Compound  System  Functional  Remark  Spin density integrated over the atom's Voronoi cell [electrons]
4H-silicon carbide  S-N pair (S_{C}–N_{i}), 4H polytype, charge 0, spin 1/2, on the hexagonal site of C, about C1 symmetry, nucleus: C with 4 Si at 1.86 to 1.90 Å, 1.86 Å from the atom with the most spin  PBEsol on HSE06 geometries  this charge is never the stable one  0.027